Computed values

Q: What does r2SCAN give for cesium hexafluoroosmate(IV) (P-3m1, #164)?
A: The density is 5.60 g/cm^3, the energy relative to competing phases is -24 meV/atom and the crystal binding energy relative to isolated atoms is 4.18 eV per atom.

Task: estimate the r2SCAN+rVV10 result for K5Ru8P9 (C2/m).
Answer: density 4.71 g/cm^3, energy relative to competing phases 21 meV/atom, crystal binding energy relative to isolated atoms 4.77 eV per atom and density of states at the Fermi energy 0.36 per eV per atom